Relaxed structures from a DFT study of S at the Σ5 (210)[001] symmetric tilt grain boundary in fcc Ir

They can include metastable forms and reference structures, such as a clean host or a free molecule. Learned potentials proposed many of the starting structures, and made any amorphous part.

A slab (Ir149S), relaxed in r2SCAN with the first 25 atoms held:
150
Lattice="9.6125 4.2988 0 0 8.5976 0 0 0 38" pbc="T T F"
Ir 3.841 2.992 17.566
Ir 1.919 7.29 17.566
Ir 5.764 7.291 17.566
Ir 9.609 7.291 17.566
Ir 7.686 11.589 17.566
Ir 1.919 4.738 18.228
Ir 5.764 4.738 18.228
Ir 9.609 4.738 18.228
Ir 3.841 9.037 18.228
Ir 7.686 9.037 18.228
Ir 1.919 2.225 19.44
Ir 3.841 6.523 19.44
Ir 7.686 6.523 19.44
Ir 5.764 10.822 19.44
Ir 9.609 10.822 19.44
Ir 1.919 4.814 20.633
Ir 5.764 4.814 20.633
Ir 9.609 4.814 20.633
Ir 3.841 9.113 20.633
Ir 7.686 9.113 20.633
Ir 3.841 3.043 21.301
Ir 1.919 7.341 21.301
Ir 5.764 7.341 21.301
Ir 9.609 7.341 21.301
Ir 7.686 11.64 21.301
S 1.917 4.711 5.082
Ir 1.922 6.432 6.426
Ir 3.896 2.082 6.486
Ir 5.774 6.418 6.499
Ir 9.559 6.38 6.486
Ir 7.683 10.718 6.499
Ir 1.921 3.79 7.171
Ir 5.764 3.83 7.249
Ir 0.005 8.124 7.236
Ir 3.835 8.125 7.237
Ir 7.689 8.129 7.248
Ir 1.92 1.237 7.958
Ir 7.68 5.526 8.006
Ir 3.857 5.559 8.022
Ir 5.774 9.824 8.004
Ir 9.596 9.858 8.022
Ir 0 3.006 8.912
Ir 3.841 3.006 8.912
Ir 1.921 7.312 8.928
Ir 5.758 7.309 8.929
Ir 7.696 11.608 8.93
Ir 0.004 0.429 9.795
Ir 1.92 4.72 9.767
Ir 5.76 4.727 9.8
Ir 3.836 9.027 9.795
Ir 7.694 9.026 9.8
Ir 1.92 2.129 10.605
Ir 0.009 6.432 10.621
Ir 3.831 6.432 10.621
Ir 7.683 6.426 10.612
Ir 5.769 10.724 10.612
Ir 0 3.847 11.486
Ir 3.839 3.847 11.486
Ir 7.69 3.85 11.489
Ir 5.761 8.149 11.489
Ir 1.919 8.161 11.519
Ir 1.919 5.563 12.368
Ir 5.764 5.562 12.367
Ir 9.605 5.566 12.365
Ir 3.845 9.864 12.365
Ir 7.686 9.861 12.367
Ir 1.92 2.978 13.167
Ir 5.767 2.977 13.17
Ir 3.846 7.274 13.173
Ir 7.684 7.276 13.17
Ir 9.606 11.573 13.173
Ir 3.845 4.701 14.083
Ir 7.688 4.702 14.086
Ir 1.919 9 14.082
Ir 5.763 9.001 14.086
Ir 9.607 9 14.083
Ir 3.843 2.122 14.94
Ir 1.92 6.418 14.941
Ir 5.765 6.419 14.941
Ir 9.608 6.42 14.94
Ir 7.686 10.717 14.941
Ir 1.919 3.819 15.75
Ir 5.766 3.82 15.752
Ir 3.842 8.119 15.752
Ir 7.686 8.119 15.752
Ir 9.609 12.418 15.753
Ir 1.919 1.271 16.651
Ir 3.841 5.572 16.656
Ir 7.687 5.573 16.658
Ir 5.762 9.871 16.658
Ir 9.609 9.871 16.656
Ir 1.919 1.32 22.219
Ir 3.84 5.624 22.217
Ir 7.687 5.623 22.216
Ir 5.762 9.922 22.216
Ir 9.61 9.922 22.218
Ir 1.919 3.881 23.092
Ir 5.765 3.886 23.097
Ir 3.842 8.184 23.095
Ir 7.687 8.185 23.097
Ir 9.609 12.482 23.095
Ir 3.841 2.184 23.915
Ir 1.918 6.475 23.931
Ir 5.763 6.481 23.912
Ir 9.608 6.482 23.915
Ir 7.686 10.78 23.912
Ir 3.847 4.753 24.801
Ir 7.689 4.753 24.792
Ir 1.92 9.055 24.796
Ir 5.762 9.052 24.793
Ir 9.604 9.053 24.801
Ir 1.919 3.044 25.673
Ir 5.76 3.043 25.665
Ir 3.846 7.334 25.674
Ir 7.691 7.342 25.664
Ir 9.605 11.633 25.675
Ir -0.001 1.331 26.496
Ir 1.92 5.63 26.491
Ir 5.774 5.638 26.506
Ir 3.84 9.928 26.497
Ir 7.678 9.937 26.506
Ir 0.003 3.911 27.39
Ir 3.836 3.912 27.391
Ir 7.684 3.912 27.369
Ir 1.919 8.205 27.376
Ir 5.768 8.211 27.369
Ir 1.92 2.225 28.233
Ir 0.004 6.502 28.208
Ir 3.837 6.501 28.207
Ir 7.694 6.506 28.206
Ir 5.759 10.806 28.205
Ir 1.92 4.779 29.124
Ir 5.787 4.779 29.063
Ir 9.608 4.792 29.057
Ir 3.843 9.091 29.057
Ir 7.665 9.079 29.062
Ir 0.049 3.035 30.008
Ir 3.792 3.034 30.01
Ir 1.923 7.264 30.037
Ir 5.769 7.316 29.994
Ir 7.685 11.614 29.995
Ir 1.921 1.255 30.699
Ir 3.896 5.616 30.724
Ir 9.558 9.916 30.725
Ir 7.703 5.618 30.762
Ir 5.751 9.916 30.762
Ir 5.744 3.877 31.468
Ir 3.861 8.19 31.486
Ir 7.712 8.176 31.468
Ir 9.595 12.489 31.485

A slab (Ir150), relaxed in r2SCAN with the first 25 atoms held:
150
Lattice="9.6125 4.2988 0 0 8.5976 0 0 0 38" pbc="T T F"
Ir 3.841 2.992 17.566
Ir 1.919 7.29 17.566
Ir 5.764 7.291 17.566
Ir 9.609 7.291 17.566
Ir 7.686 11.589 17.566
Ir 1.919 4.738 18.228
Ir 5.764 4.738 18.228
Ir 9.609 4.738 18.228
Ir 3.841 9.037 18.228
Ir 7.686 9.037 18.228
Ir 1.919 2.225 19.44
Ir 3.841 6.523 19.44
Ir 7.686 6.523 19.44
Ir 5.764 10.822 19.44
Ir 9.609 10.822 19.44
Ir 1.919 4.814 20.633
Ir 5.764 4.814 20.633
Ir 9.609 4.814 20.633
Ir 3.841 9.113 20.633
Ir 7.686 9.113 20.633
Ir 3.841 3.043 21.301
Ir 1.919 7.341 21.301
Ir 5.764 7.341 21.301
Ir 9.609 7.341 21.301
Ir 7.686 11.64 21.301
Ir 1.92 2.696 4.987
Ir 0.075 2.092 6.439
Ir 3.765 2.093 6.439
Ir 5.753 6.397 6.497
Ir 1.921 6.46 6.491
Ir 7.703 10.695 6.497
Ir 5.754 3.805 7.241
Ir 1.921 3.902 7.195
Ir 3.844 8.125 7.249
Ir 7.699 8.103 7.24
Ir 9.609 12.424 7.249
Ir 7.695 5.531 7.941
Ir 5.758 9.829 7.94
Ir 0.001 5.532 8.001
Ir 3.84 5.533 8
Ir 1.92 1.226 8.063
Ir 3.857 3.005 8.935
Ir 1.92 7.299 8.936
Ir 5.771 7.309 8.915
Ir 9.597 7.304 8.936
Ir 7.682 11.607 8.915
Ir 1.92 4.716 9.778
Ir 5.754 4.722 9.807
Ir 9.61 4.73 9.795
Ir 3.842 9.029 9.796
Ir 7.699 9.021 9.807
Ir 1.92 2.125 10.619
Ir 3.845 6.428 10.614
Ir 7.687 6.419 10.6
Ir 5.766 10.717 10.601
Ir 9.608 10.727 10.614
Ir 7.681 3.848 11.485
Ir 0.004 3.854 11.498
Ir 3.835 3.854 11.498
Ir 1.92 8.143 11.498
Ir 5.771 8.147 11.485
Ir 1.919 5.57 12.388
Ir 5.768 5.564 12.365
Ir 9.608 5.562 12.37
Ir 3.841 9.861 12.369
Ir 7.683 9.863 12.366
Ir 1.92 2.979 13.167
Ir 5.763 2.973 13.17
Ir 3.845 7.274 13.169
Ir 7.689 7.272 13.17
Ir 9.606 11.574 13.169
Ir 3.841 4.697 14.081
Ir 7.686 4.7 14.085
Ir 1.919 9.001 14.086
Ir 5.765 8.999 14.085
Ir 9.611 8.996 14.082
Ir 3.843 2.119 14.943
Ir 1.919 6.42 14.949
Ir 5.764 6.419 14.94
Ir 9.608 6.418 14.942
Ir 7.687 10.718 14.94
Ir 5.764 3.819 15.75
Ir 7.688 8.118 15.75
Ir 1.919 3.819 15.754
Ir 3.843 8.119 15.752
Ir 9.608 12.417 15.752
Ir 1.918 1.272 16.655
Ir 3.842 5.571 16.655
Ir 7.685 5.571 16.657
Ir 5.764 9.87 16.657
Ir 9.607 9.87 16.655
Ir 1.919 1.32 22.219
Ir 3.839 5.624 22.217
Ir 7.687 5.623 22.216
Ir 5.762 9.922 22.216
Ir 9.61 9.922 22.218
Ir 1.919 3.881 23.093
Ir 5.765 3.886 23.096
Ir 3.842 8.184 23.095
Ir 7.686 8.185 23.097
Ir 9.609 12.482 23.095
Ir 3.841 2.184 23.915
Ir 1.918 6.475 23.93
Ir 5.763 6.481 23.912
Ir 9.608 6.482 23.915
Ir 7.686 10.78 23.912
Ir 3.847 4.753 24.801
Ir 7.689 4.753 24.792
Ir 1.919 9.055 24.796
Ir 5.762 9.052 24.793
Ir 9.604 9.053 24.801
Ir 1.919 3.044 25.673
Ir 5.76 3.043 25.664
Ir 3.846 7.335 25.674
Ir 7.691 7.342 25.664
Ir 9.605 11.633 25.675
Ir -0.001 1.331 26.496
Ir 1.92 5.63 26.491
Ir 5.774 5.638 26.506
Ir 3.84 9.929 26.497
Ir 7.678 9.937 26.506
Ir 0.003 3.911 27.39
Ir 3.836 3.912 27.39
Ir 7.684 3.913 27.369
Ir 1.919 8.205 27.376
Ir 5.768 8.211 27.369
Ir 1.92 2.225 28.232
Ir 0.004 6.502 28.208
Ir 3.837 6.501 28.207
Ir 7.694 6.506 28.206
Ir 5.759 10.806 28.205
Ir 1.919 4.779 29.124
Ir 5.787 4.78 29.062
Ir 9.608 4.792 29.056
Ir 3.843 9.091 29.057
Ir 7.665 9.079 29.062
Ir 0.049 3.035 30.008
Ir 3.792 3.035 30.009
Ir 1.922 7.264 30.036
Ir 5.769 7.316 29.994
Ir 7.685 11.615 29.994
Ir 1.921 1.255 30.699
Ir 3.896 5.616 30.724
Ir 9.558 9.917 30.725
Ir 7.702 5.618 30.762
Ir 5.75 9.917 30.761
Ir 5.744 3.877 31.468
Ir 3.861 8.19 31.486
Ir 7.712 8.176 31.468
Ir 9.595 12.489 31.485
